With MACE-MPA-0+D3(BJ) (machine-learned potential), we obtain for HgCdSSe (space group R3m, rhombohedral) a Voigt–Reuss–Hill shear modulus of 10.48 GPa, a Hill Young's modulus E$_{H}$ of 29.39 GPa, a c$_{11}$ of 69.09 GPa, a c$_{12}$ of 41.76 GPa, a c$_{13}$ of 38.39 GPa and a c$_{33}$ of 73.11 GPa.